DFT results

According to ωB97M-V//ωB97X-D3(BJ), gas-phase abstraction from Sn(CH3)4 by atomic hydrogen to form Sn(CH2)(CH3)3 and H2 has an Eckart tunneling correction factor for the highest transition state at 100 °C of 4.1, an Eckart tunneling correction factor for the highest transition state at 200 °C of 2.3, an Eckart tunneling correction factor for the highest transition state at 300 °C of 1.8 and an Eckart tunneling correction factor for the highest transition state at 400 °C of 1.5.